Compound, System, Theory, Remark, Mean size of the quadrupole coupling C_Q of ¹¹⁵In (mean over 8 quenched samples) [MHz], Mean size of the quadrupole coupling C_Q of ¹¹⁵In (lowest of 8 quenched samples) [MHz], Mean size of the quadrupole coupling C_Q of ¹¹⁵In (highest of 8 quenched samples) [MHz], Scatter (1σ) of the mean size of the quadrupole coupling C_Q of ¹¹⁵In (over 8 quenched samples) [MHz]
a-InGaZnO (In:Ga:Zn = 3:2:1), no defects introduced, HSE06 on r2SCAN geometries, "such values missed their lab check, which had only other elements; a learned potential made the glass", 216, 198, 232, 14